Calculated properties

At the optB88-vdW level, hexagonal Ga1 La1 Ni4 (P-6m2) shows an electronic DOS in a window of about ±0.2 eV centered on the Fermi energy of 0.587 states/eV per atom. According to DFT (PBEsol), orthorhombic Co2 Ru1 Si6 (Immm) has an electronic DOS in a window of about ±0.2 eV centered on the Fermi energy of 0.443 states/eV per atom. At the rev-vdW-DF2 level, GaBC (P-6m2) shows an electronic DOS in a window of about ±0.2 eV centered on the Fermi energy of 0.262 states/eV per atom and an average band velocity magnitude at EF of 7.486 10⁵ m/s. According to DFT (PBE), rhombohedral C1 N1 Zr2 (R-3m) has an electronic DOS in a window of about ±0.2 eV centered on the Fermi energy of 0.250 states/eV per atom and an average band velocity magnitude at EF of 8.167 10⁵ m/s.